Simulation summary

crystal & space group & theory & result & expt. \\
\hline
LiMoO2(PO4) & P21/c & r²SCAN & elastic constant (C44) 42.2 GPa; elastic constant (C55) 31.3 GPa; elastic constant (C66) 26.4 GPa; elastic constant (C15) 11.8 GPa; elastic constant (C25) 0.9 GPa; elastic constant (C35) 8.0 GPa & - \\
Ti2AlN & R-3m & r²SCAN & elastic constant (C11) 337 GPa; elastic constant (C12) 66.7 GPa; elastic constant (C13) 87.8 GPa; elastic constant (C33) 307 GPa; elastic constant (C44) 96.9 GPa; elastic constant (C14) 37.2 GPa & - \\
Ni4BP & P4/mmm & r²SCAN & elastic constant (C11) 311 GPa; elastic constant (C12) 179 GPa; elastic constant (C13) 178 GPa; elastic constant (C33) 305 GPa; elastic constant (C44) 63.6 GPa; elastic constant (C66) 143 GPa & - \\
Chevrel-phase Mo3Te4 & - & r²SCAN & elastic constant (C15) -9.5 GPa & - \\
ZrSiAs2 & Pm & r²SCAN & elastic constant (C11) 171 GPa; elastic constant (C12) 74.6 GPa; elastic constant (C13) 55.4 GPa; elastic constant (C22) 215 GPa; elastic constant (C23) 51.9 GPa; elastic constant (C33) 227 GPa & - \\
AlB2 & P6/mmm & r²SCAN & elastic constant (C11) 590 GPa; elastic constant (C12) 96.3 GPa; elastic constant (C13) 5.9 GPa; elastic constant (C33) 402 GPa; elastic constant (C44) 43.2 GPa & - \\
AcMgAgP2 & P3m1 & r²SCAN & elastic constant (C11) 131 GPa; elastic constant (C12) 37.1 GPa; elastic constant (C13) 43.5 GPa; elastic constant (C33) 136 GPa; elastic constant (C44) 38.1 GPa; elastic constant (C14) 5.4 GPa & - \\
HgC3NH4Cl2 & P-1 & r2SCAN+rVV10 & elastic constant (C44) 11.5 GPa; elastic constant (C55) 4.1 GPa; elastic constant (C66) 5.3 GPa; elastic constant (C14) 0.3 GPa; elastic constant (C15) -0.3 GPa; elastic constant (C16) 0.4 GPa & - \\
KV(SO4)2 & C2/m & r2SCAN+U & elastic constant (C46) -0.3 GPa & - \\
fcc Ag & - & r²SCAN & elastic constant (C11) 124 GPa; elastic constant (C12) 92.7 GPa; elastic constant (C44) 44.7 GPa & C11 123 GPa, C12 91.5 GPa (single crystal, 293 K, ultrasonic), C44 46.1 GPa (single crystal) \\
Sr4MgGa2 & R-3m & r²SCAN & elastic constant (C11) 41.2 GPa; elastic constant (C12) 21.1 GPa; elastic constant (C13) 10.3 GPa; elastic constant (C33) 47.4 GPa; elastic constant (C44) 14.8 GPa; elastic constant (C14) -3.7 GPa & - \\
PdPt2Au & R-3m & r²SCAN & elastic constant (C11) 330 GPa; elastic constant (C12) 172 GPa; elastic constant (C13) 167 GPa; elastic constant (C33) 290 GPa; elastic constant (C44) 32.9 GPa; elastic constant (C14) 10.6 GPa & - \\